formula & symmetry & system & theory & remark & quadrupole coupling constant C$_{Q}$(²⁷Al) [MHz] & Voronoi atomic spin population ρ [electrons] \\
\hline
wurtzite AlN & P63mc & interstitial N, charge 0, spin 1/2, about Cs symmetry, nucleus: Al with 4 N at 1.87 to 1.90 Å, 4.44 Å from the atom with the most spin, mean of 2 alike & PBEsol on HSE06 geometries & - & 2.34 & 0.003 \\
θ-Al$_{2}$O$_{3}$ & C2/m & aluminum–oxygen divacancy (v$_\text{Al}$–v$_\text{O}$), charge -2, spin 1/2, on the Al site with 4 O at a mean 1.77 Å and the O site with 3 Al at a mean 1.83 Å, about Cs symmetry, nucleus: Al with 6 O at 1.84 to 1.96 Å, part of the defect, 4.75 Å from the atom with the most spin & DD-PBE0 on HSE06 geometries & - & 5.31 & 0.000 \\
alpha-quartz SiO2 & P3221 & Al on Si's site next to As on Si's site, charge -1, spin 1/2, about C1 symmetry, nucleus: Al with 4 O at 1.72 to 1.75 Å, part of the defect, 3.15 Å from the atom with the most spin & PBEsol on HSE06 geometries & this charge is never the stable one & 3.45 & 0.001 \\
Si & - & Al–Au defect pair (Al$_\text{Si}$–Au$_\text{Si}$), charge +1, spin 1/2, about Cs symmetry, nucleus: Al with 3 Si at 2.42 to 2.44 Å and 1 Au at 2.56 Å, part of the defect, 3.98 Å from the atom with the most spin & PBEsol on HSE06 geometries & - & 15.3 & 0.019 \\
InGaZnO4 & P2/m & Al on Ga's site next to a vacancy of Zn, Ga and Zn ordered in rows, charge -1, spin 1/2, about C1 symmetry, nucleus: Al with 5 O at 1.81 to 1.99 Å, part of the defect, 3.98 Å from the atom with the most spin & DD-PBE0 on HSE06 geometries & this charge is never the stable one & 2.08 & 0.000 \\
Si$_{2}$N$_{2}$O & Cmc2$_{1}$ & Al–vacancy defect pair (Al$_\text{Si}$–v$_\text{N}$), charge -1, spin 1/2, about C1 symmetry, nucleus: Al with 1 O at 1.73 Å and 2 N at 1.85 to 1.86 Å, part of the defect, 2.69 Å from the atom with the most spin & PBEsol on HSE06 geometries & - & 7.15 & 0.102 \\
4H-SiC & P63mc & Al on Si's site, 4H polytype, charge 0, spin 1/2, on the hexagonal site of Si, about C1 symmetry, nucleus: Al with 4 C at 1.97 to 2.01 Å, part of the defect, 2.01 Å from the atom with the most spin & DD-PBE0 on HSE06 geometries & the cell is far too small for this state; sensitive to the k-mesh & 3.70 & 0.012 \\
monoclinic Ga$_{2}$O$_{3}$ & - & Al–vacancy defect pair (Al$_\text{Ga}$–v$_\text{Ga}$), charge -1, spin 1, on the Ga site with 4 O at a mean 1.84 Å and the Ga site with 4 O at a mean 1.84 Å, about C2h symmetry, nucleus: Al with 6 O at 1.91 to 1.98 Å, part of the defect, 3.73 Å from the atom with the most spin & r²SCAN on HSE06 geometries & - & 5.64 & -0.001 \\